First-principles data

Be3InPS3 in R3m
functional: r²SCAN+rVV10
ρ_calc: 3.26 g/cm3
energy relative to competing phases: 173 meV/atom
E_coh: 4.23 eV atom⁻¹

cubic Os4NbLu3 in Im-3m, #229
functional: r²SCAN+rVV10
ρ_calc: 16.48 g/cm3
energy relative to competing phases: 106 meV/atom
E_coh: 7.14 eV atom⁻¹
electronic DOS g(EF): 0.54 per eV per atom

MgBeBN in P-3m1
functional: r2SCAN
ρ_calc: 2.89 g/cm3
energy relative to competing phases: 27 meV/atom
E_coh: 4.92 eV atom⁻¹
electronic DOS g(EF): 0.08 per eV per atom

orthorhombic CuRbO2 in Pmmm, #47
functional: r²SCAN+U
ρ_calc: 4.78 g/cm3
energy relative to competing phases: 91 meV/atom

(NO)(PF6) in P213
functional: r²SCAN+rVV10
ρ_calc: 2.67 g/cm3
energy relative to competing phases: 10 meV/atom
E_coh: 3.96 eV atom⁻¹

MgMnGe in Pnma
functional: r2SCAN
ρ_calc: 4.25 g/cm3
E_coh: 3.15 eV atom⁻¹

trigonal GaMoTa9Mg in P3c1, #158
functional: r2SCAN
ρ_calc: 14.26 g/cm3
energy relative to competing phases: 134 meV/atom
E_coh: 6.80 eV atom⁻¹
electronic DOS g(EF): 0.81 per eV per atom

cubic Mg4P6N12Te in I-43m, #217
functional: r2SCAN
ρ_calc: 3.23 g/cm3
energy relative to competing phases: -91 meV/atom
E_coh: 4.74 eV atom⁻¹